1. hafnium titanate (Cm), +2% uniaxial strain along [010], other dimensions held: PET-OMat-S (machine-learned potential) strain-induced change in total energy 4.121 meV per atom, longitudinal stress in uniaxial tension (+) or compression (−) 4.809 GPa
2. Al₇CoCu₄Ir₄ (Cmm2), -0.75% biaxial strain in the (100) plane: MACE-MPA-0 (machine-learned potential) strain-induced change in total energy 1.606 meV per atom, mean in-plane stress σ_∥ (positive = tensile) -2.566 GPa
3. silica (Cmce), +1.5% uniaxial strain along [010]: PBEsol strain-induced change in total energy 0.501 meV per atom, longitudinal stress in uniaxial tension (+) or compression (−) 0.339 GPa
4. Cd₂N₄WZn (Pc), -0.75% biaxial strain in the (001) plane: SevenNet-0 (machine-learned potential) strain-induced change in total energy 0.631 meV per atom, mean in-plane stress σ_∥ (positive = tensile) -0.919 GPa
5. nevskite (bismuth monoselenide) (P-3m1), -2.4% biaxial strain in the (0001) plane: GFN1-xTB (tight binding) strain-induced change in total energy 7.227 meV per atom, mean in-plane stress σ_∥ (positive = tensile) -1.813 GPa
6. zinc-blende AlAs (F-43m), +1.6% biaxial strain in the (110) plane: CHGNet 0.3.0 (machine-learned potential) strain-induced change in total energy 1.660 meV per atom, mean in-plane stress σ_∥ (positive = tensile) 0.801 GPa
7. w-aluminum nitride, +0.75% biaxial strain in the (0001) plane: PBE+D4 strain-induced change in total energy 1.642 meV per atom, mean in-plane stress σ_∥ (positive = tensile) 3.322 GPa
8. CN₃Ti₃W (P3m1), +1% uniaxial strain along [11-20]: GFN1-xTB (tight binding) strain-induced change in total energy 1.386 meV per atom, longitudinal stress in uniaxial tension (+) or compression (−) 4.074 GPa
9. NbSi₈TiV₂ (Pmm2), +2% biaxial strain in the (001) plane: r2SCAN (remark: doubtful) strain-induced change in total energy 10.96 meV per atom
10. InGaAl2P4 (Pm), +0.75% uniaxial strain along [010]: GFN1-xTB (tight binding) strain-induced change in total energy 0.371 meV per atom, longitudinal stress in uniaxial tension (+) or compression (−) 0.694 GPa
11. rock-salt CaSe (Fm-3m), -1.2% uniaxial strain along [111]: LDA strain-induced change in total energy 0.854 meV per atom, longitudinal stress in uniaxial tension (+) or compression (−) -0.922 GPa
12. GeSi₂Sn (P-6m2), +1.2% biaxial strain in the (0001) plane: GFN1-xTB (tight binding) strain-induced change in total energy 2.686 meV per atom, mean in-plane stress σ_∥ (positive = tensile) 1.473 GPa
13. BaO₆PbTi₂ (Amm2), -1.6% uniaxial strain along [001]: MACE-MPA-0 (machine-learned potential) strain-induced change in total energy 1.326 meV per atom, longitudinal stress in uniaxial tension (+) or compression (−) -2.052 GPa
14. InN₂Sc (C2/m), +2.4% uniaxial strain along [001]: PBE strain-induced change in total energy 5.139 meV per atom, longitudinal stress in uniaxial tension (+) or compression (−) 5.593 GPa
15. AsCu₄Sb (P4mm), +2.25% biaxial strain in the (001) plane, other dimensions held: PBE (remark: doubtful) strain-induced change in total energy 7.004 meV per atom, mean in-plane stress σ_∥ (positive = tensile) 4.028 GPa
16. HfN₅Zr₄ (I4/m), -1.5% uniaxial strain along [001]: PET-MAD-S 1.6 (machine-learned potential) strain-induced change in total energy 4.217 meV per atom, longitudinal stress in uniaxial tension (+) or compression (−) -7.625 GPa
17. MoSe2, sheet, -1% biaxial strain in its plane: revPBE strain-induced change in total energy 2.573 meV per atom, avg. in-plane σ_2D (tension > 0) -1.311 N/m
18. C₅Ti₈ (R-3m), -0.75% biaxial strain in the (0001) plane: GFN1-xTB (tight binding) strain-induced change in total energy 1.336 meV per atom, mean in-plane stress σ_∥ (positive = tensile) -2.755 GPa
19. alpha-germanium selenide (Pnma), -1.5% uniaxial strain along [001]: LDA (remark: doubtful: it relaxed to a cell whose proportions differ from the given one's by over 8%) strain-induced change in total energy 0.411 meV per atom, longitudinal stress in uniaxial tension (+) or compression (−) -0.366 GPa
20. KHgSb (P63/mmc), -4.5% uniaxial strain along [1-100], other dimensions held: PET-OMAD-S (machine-learned potential) strain-induced change in total energy 17.63 meV per atom, longitudinal stress in uniaxial tension (+) or compression (−) -3.827 GPa
21. FeNi₂Pd (R3m), -3% uniaxial strain along [0001]: EAM (force field) strain-induced change in total energy 7.688 meV per atom, longitudinal stress in uniaxial tension (+) or compression (−) -6.744 GPa
22. B2 MgTl, +1.5% biaxial strain in the (001) plane, other dimensions held: PET-MAD-S 1.6 (machine-learned potential) strain-induced change in total energy 2.534 meV per atom, mean in-plane stress σ_∥ (positive = tensile) 1.084 GPa
23. AgCl₂Na (P-3m1), -2.25% biaxial strain in the (0001) plane: PET-MAD-S 1.6 (machine-learned potential) strain-induced change in total energy 2.646 meV per atom, mean in-plane stress σ_∥ (positive = tensile) -0.893 GPa
24. Hf₂PtS₈Sn (P2/m), -0.8% uniaxial strain along [100]: PET-OMAD-S+D3(BJ) (machine-learned potential) strain-induced change in total energy 0.530 meV per atom, longitudinal stress in uniaxial tension (+) or compression (−) -1.061 GPa